First-principles data

Within rev-vdW-DF2, Hf3NbO8 (space group Cmmm, orthorhombic) (ε_[001] = +2%, uniaxial) (remark: doubtful: a missing or small moment may come from starting with too little spin, or none) is found to have a density of states N(E) averaged over approximately EF ± 0.4 eV of 0.404 states/eV per atom.
Within GGA-PBEsol, UAg2Ge2 (space group I4/mmm, tetragonal) is found to have a computed energy band gap of 0.00 eV.
CrNi6Al (space group P4/mmm, tetragonal) was studied in GGA-PBEsol, where its formation energy equals -0.25 eV/atom.
Within DFT-LDA, YTi2N3 (space group I4/mmm, tetragonal) ((001) biaxial strain, ε = +1%) (remark: doubtful: the average over energy may be far from the value at the Fermi level itself, and can even change the other way) is found to have a density of states N(E) averaged over approximately EF ± 0.2 eV of 0.420 states/eV per atom.
Within WC, Ag7AuCd2Sb (space group Cm, monoclinic) is found to have a density of states N(E) averaged over approximately EF ± 0.4 eV of 0.267 states/eV per atom.
Mg2TiAu2Ga2 (space group R-3m, rhombohedral) was studied in PET-MAD-S 1.6 (machine-learned potential), where its c44 equals 47.67 GPa, its Poisson's ratio (Voigt–Reuss–Hill average) equals 0.302, its longitudinal wave velocity of the polycrystalline aggregate equals 4.357 km/s, its polycrystalline shear wave velocity equals 2.320 km/s and its Debye temperature derived from elastic moduli equals 295.8 K.
Within r²SCAN0, ordered In0.5Al0.5Sb0.5As0.5 (space group P3m1, trigonal) is found to have a V/N of 28.3 Å3/atom.
Li3NbO4 (space group P2/c) was studied in SOGGA11 (remark: doubtful: it includes the strain energy of another functional's geometry), where its formation energy equals -2.23 eV/atom.
Within PBEsol+DMFT, CsCl-type cobalt monosilicide ((001) biaxial strain, ε = -3%) is found to have a largest persistent d-electron local moment in the paramagnet of 0.238 Bohr magnetons, a maximum equal-time d-shell moment of 1.311 Bohr magnetons and a quasiparticle mass enhancement of 1.474.
Within HSEsol, Zr2PtSiGe (space group I4/m) (on the lattice of Ti2PtSiGe) is found to have a computed energy band gap of 0.00 eV.
Within vdW-DF-cx, Au2TeBr6 (space group R-3, rhombohedral) is found to have a c33 of 32.35 GPa, a c44 of 8.67 GPa and a Poisson's ratio (Voigt–Reuss–Hill average) of 0.398.
Within r²SCAN, YSeS (space group Cm, monoclinic) is found to have a formation energy of -1.91 eV/atom.
Within GGA-PBEsol, BaNiSe3 (space group P6_3/mmc, hexagonal) is found to have a density of states N(E) averaged over approximately EF ± 0.2 eV of 0.756 states/eV per atom.
SrCa3MgIn3 (space group R-3m, rhombohedral) (R-3m ordering, 50% unlike pairs) was studied in HSE, where its computed energy band gap equals 0.00 eV.
Cu2HgSc2S5 (space group Cm, monoclinic) was studied in vdW-DF-C09, where its computed energy band gap equals 1.12 eV.
Within r²SCAN, FeCuS3 (space group R-3, rhombohedral) is found to have a magnetization M of 0.00 Bohr magnetons per atom.